LuIr (P6_3/mmc), uniaxially strained by -1.2% along [0001]; DFT (LDA); D(E) averaged from about 0.2 eV below to about 0.2 eV above EF 0.973 states/eV per atom; average Fermi velocity 3.715 10⁵ m/s
LuHfNO2 (I2_12_12_1); DFT-HSE06; calculated Eg (direct) 4.242 eV